DFT results

amorphous Si72Ca16P6Ti6 oxide
functional: r2SCAN+rVV10
remark: a learned potential made the glass
electronic dielectric constant: 2.44
static dielectric constant: 5.88

Si21.1B11.3Zr2.8O64.8 glass
functional: r2SCAN+rVV10
remark: a learned potential made the glass
mean Born charge (B): 2.27 e
mean Born charge (O): -1.65 e
mean Born charge (Si): 3.29 e
mean Born charge (Zr): 4.13 e